Calculated properties

* MgAu14Cu (P4/mmm), Zn on the Au site (site 4 of 5), on 1 of 28 sublattice sites: vdW-DF2 electronic density of states near the Fermi level (within about 0.4 eV) 0.297 states/eV per atom
* Mg3Sc4Al (P4/mmm): DFT (r2SCAN) electronic density of states near the Fermi level (within about 0.4 eV) 0.832 states/eV per atom
* WPt6Cu (P4/mmm), Ag on the Cu site, on 1 of 4 sublattice sites: hybrid DFT (HSE06) electronic density of states near the Fermi level (within about 0.4 eV) 0.459 states/eV per atom
* Ca4MgGa3 (P4/mmm), Hg substituting for Ga (site 1 of 3), 1 in 12: HISS electronic density of states near the Fermi level (within about 0.4 eV) 0.358 states/eV per atom
* CrTiWN3 (P3m1), neutral Cr on the W site, 24-atom simulation cell: DFT (r2SCAN) (remark: doubtful: the cells may be in different spin or electronic states, so their differences needn't come from the stated change) electronic density of states near the Fermi level (within about 0.4 eV) 0.389 states/eV per atom, M_tot per cell 3.92 μ_B
* Ta5Mo4Ni (P4/mmm), (110) surface, 4.5 Å film: DFT (r2SCAN) surface energy per unit area 2.76 J m-2
* Cs3Na3As2 (R-3m), Sb on the As site, on 1 of 8 sublattice sites: hybrid DFT (HSE06) calculated largest energy gap near the Fermi level 0.776 eV, calculated HOMO-LUMO gap 0.776 eV
* YScSe2 (P-3m1), neutral Se vacancy, 36-atom cell: optB88-vdW electronic density of states near the Fermi level (within about 0.4 eV) 0.704 states/eV per atom
* K2AuI5 (C2/m): DFT (r2SCAN) enthalpy of formation -1.03 eV per atom
* IrCu2Al4 (Cmmm): r2SCAN+SOC electronic density of states near the Fermi level (within about 0.4 eV) 0.204 states/eV per atom
* TiMo(010) surface (Pmmn), 6.7 Å slab: DFT (r2SCAN) E_vac − EF 4.59 eV
* In5AsSb4(010) surface (Cm), 4.6 Å slab: HISS+SOC calculated smallest direct gap 2.075 eV
* Hf4RhCu (P4/mmm): DFT (r2SCAN) average volume per atom 18.6 Å3/atom
* Ag2ZnSiO4 (Pc): hybrid DFT (HSE06) avg. distance from Si to its 4 NNs 1.638 angstrom
* HfSn3S7Te (P3m1), In on the Hf site, on 1 of 4 sublattice sites: optB86b-vdW (remark: doubtful: it includes the strain energy of another functional's geometry) substitution energy E_sub 4.20 eV
* LiFeC2O6 (R-3), H on the O site, on 1 of 24 sublattice sites: DD-PBE0 (remark: not the ground state) calculated largest energy gap near the Fermi level 1.426 eV, calculated HOMO-LUMO gap 0.949 eV, M_tot per cell 19 μ_B, largest local magnetic moment (spin contribution) 4.194 μ_B